At the PET-OMat-S (machine-learned potential) level, TaAuGa₂ (P4/mmm, tetragonal) shows a bulk modulus of 141 GPa.